HSE12 gives the (11-20) surface of SrZnBiH (P3m1, #156) (9.0 Å film) an E_vac − E_VBM of 4.70 eV. HISS+SOC gives a free-standing 2D crystal of Bi2STeI2 (Pm, #6) (1 layer) a theoretical electronic band gap of 1.19 eV. PBEsol predicts that a Pb_Bi center in half-Heusler DyPdBi (1 in 8) has a lattice constant a of 6.651 Å, an average nearest-neighbor distance at the 4-coordinate dopant site of 2.869 Å and a relative change in volume per atom of 0.140 %. PBEsol predicts that the (100) surface of V5Sn (Cmmm) (8.7 Å film) has a surface energy per unit area of 2.33 J/m². r2SCAN+D3(BJ)-ATM gives a W_Ta center in TaAs (I41md, #109) (1 in 18) a ΔE_sub of 1.47 eV. HSE06 predicts that AgAu3In4O8 (R-3m, #166) has an average volume per atom of 14.8 Å^3/atom. HSE06 predicts that La4SSe5 (Immm) has a theoretical electronic band gap of 1.36 eV. MS0 predicts that a Cu_Ag center in ZrNi4Ag (F-43m, #216) (1 in 4) (remark: doubtful: it includes the strain energy of another functional's geometry) has a ΔE_sub of -0.05 eV. HSE06 gives the (11-20) surface of Nb4ZnSnC2 (P-6m2, #187) (7.9 Å film) (remark: doubtful: it includes the strain energy of another functional's geometry) a surface energy per unit area of 2.31 J/m². PET-MAD-S 1.6 (machine-learned potential) gives a neutral V_Hf center in HfZrCS (P-3m1, #164) (32-atom cell, from the pure elements) a formation enthalpy of 3.99 eV. r2SCAN+D3(BJ) predicts that a neutral V_S center (next to 3 Sb) in Bi3SbS3Te3 (Cm, #8) (30-atom cell) has a theoretical largest E_g near the Fermi energy of 0.376 eV and a theoretical energy gap between occupied and unoccupied states of 0.251 eV. PET-OMAD-S (machine-learned potential) predicts that the (110) surface of VMo (Fd-3m, #227) (8.6 Å film) has a surface energy per unit area of 2.90 J/m². PBEsol gives a Ta_Zr center (site 2 of 2) in Zr4AuC2As (P-6m2, #187) (1 in 16) an average DOS within approximately ±0.4 eV of the Fermi level of 0.544 states/eV per atom. PET-OMAD-S (machine-learned potential) gives the (100) surface of Nb2Ti3C5 (C2/m) (4.4 Å film) a surface energy per unit area of 4.08 J/m². mBEEF predicts that a neutral Al vacancy in Zr6AlC4 (P21/m) (44-atom cell) has an average DOS within approximately ±0.4 eV of the Fermi level of 0.396 states/eV per atom. PBEsol predicts that ZrPtSi (P31m, #157) has a lattice constant a of 6.554 Å and a lattice constant c of 3.900 Å. SevenNet-0 (machine-learned potential) gives YZnAsO (R-3m, #166) (remark: without LO-TO splitting) a highest optical phonon frequency at Γ of 398 cm^-1. AM05 gives a neutral V_Ge center in Ti2NbGe2 (P4/mbm, #127) (40-atom cell, from the pure elements) (remark: doubtful: it includes the strain energy of another functional's geometry) a formation enthalpy of 3.52 eV. r2SCAN gives a neutral V_P center (site 2 of 4) in MnCoP6 (C2/m, #12) (32-atom cell) an avg. 1NN radial relaxation around the defect (+ outward, − inward) of 0.099 Å and a maximum change in position of a host atom of 0.549 Å. PBEsol predicts that Sn substituting for Ga in Ta5GaSi2 (Fmmm) (1 in 4) has an average DOS within approximately ±0.4 eV of the Fermi level of 0.308 states/eV per atom. LDA gives the (100) surface of AgIn8 (I4/mmm, #139) (4.9 Å film) (remark: doubtful) an average DOS within approximately ±0.2 eV of the Fermi level of 0.758 states/eV per atom. HSE06 predicts that a Cd_Al center in In3AlAsSb3 (Pmm2, #25) (1 in 4) has a theoretical largest E_g near the Fermi energy of 0.433 eV and a theoretical energy gap between occupied and unoccupied states of 0.000 eV. MVS gives V4Pd5 (I4/mmm, #139) an average DOS within approximately ±0.2 eV of the Fermi level of 0.992 states/eV per atom. HSE06 gives Zn4SnGe3N8 (P1, #1) a theoretical electronic band gap of 2.65 eV.